First-principles data

HISS gives the (112̄0) surface plane of ordered Sc₀.₅In₀.₅N (space group P3m1) (5.3 Å thin film) a valence band maximum below the vacuum level of 5.3 eV.

r2SCANh+SOC predicts that a neutral oxygen self-interstitial in perovskite potassium tantalum oxide (supercell of 40 atoms) has a calculated largest Eg near the Fermi energy of 2.971 eV and a calculated energy gap between occupied and unoccupied states of 2.971 eV. Measurements on undoped KTaO3 (perovskite, Pm-3m) find a band gap of 3.5 eV.